With MS1, we obtain for neutral V_Te (site 2 of 3) in HfZr₂Se₃Te₃ (space group P3m1) (36-atom cell, from the pure elements) (remark: doubtful: it includes the strain energy of another functional's geometry) a formation energy of 2.70 eV.
Calculations on neutral Oᵢ in TaCuAl₆ (space group P4/mmm) (32-atom cell, from the pure elements) with HSE06 (remark: doubtful: it includes the strain energy of another functional's geometry) yield a formation energy of -3.03 eV.
With LDA, we obtain for neutral V_Ca in Ca₂LaN₂ (space group R3̄m) (35-atom cell, from the pure elements) (remark: doubtful: it includes the strain energy of another functional's geometry) a formation energy of 2.70 eV.
With r2SCAN, we obtain for neutral Geᵢ in BaGa₂Ge₂ (space group Cmcm) (30-atom cell, from the pure elements) a formation energy of 2.02 eV.